Calculated properties

crystal; symmetry; case; functional; remark; result; experiment
CoI2O6; P21, monoclinic; -; HSE06; doubtful; formation energy -0.56 eV per atom; CoI2O6 (phase not stated): formation enthalpy -520.2 kJ/mol, or -0.5991 eV/atom (298.15 K)
Ti3Se; Cmcm, orthorhombic; -; PBEsol; -; formation energy -0.71 eV per atom; -
Hf3S4Se2; -; vanadium replacing Hf in a sheet, 1-in-12 replacement; r²SCAN+D3(BJ); -; substitution energy 2.91 eV; -
NiPtBi2; P-3m1; (11-20) surface, 8.5 Å film; PBEsol; -; density of states within about 0.2 eV of the Fermi level 0.580 states/eV per atom; -
Ca5Pd2; P-1, triclinic; Ta replacing Ca (4-fold site), 1-in-20 replacement; r2SCAN; -; density of states within about 0.4 eV of the Fermi level 0.697 states/eV per atom; -
powellite (calcium molybdate); -; Ti replacing Mo, 1-in-8 replacement; PBEsol; -; "net spin moment of the cell 2 μB; largest spin moment on one atom 0.339 μB"; -
(11-20) CsRbZn2P2 surface; P-3m1, trigonal; film 10.2 angstroms in thickness; HLE16; -; electron affinity 1.99 eV; -
In2NbVO8; Amm2, orthorhombic; -; HSE06; -; calculated band gap 4.91 eV; -
CsRbK2Cl4; P2/m, monoclinic; neutral Cl interstitial, supercell size: 32 atoms; r2SCAN; -; largest shift of a host atom 0.539 Å; -
Pd2AgTe4; Fd-3m, cubic; Bi replacing Ag, 1-in-8 replacement; r²SCAN+SOC; -; density of states within about 0.4 eV of the Fermi level 0.558 states/eV per atom; -
1T-Ta2CS2; P-3m1; sheet, 2 layers; rVV10; -; density of states within about 0.2 eV of the Fermi level 0.289 states/eV per atom; -
(100) CdHgSSe surface; Pmn21, orthorhombic; film 8.5 angstroms in thickness; PBEsol; -; calculated smallest direct gap 1.209 eV; -